First-principles data

C4Mo2SiZr (space group #156) was studied in hybrid DFT (HSE06), where its lowest zone-center optical phonon frequency (negative if imaginary) equals 84.41 1/cm.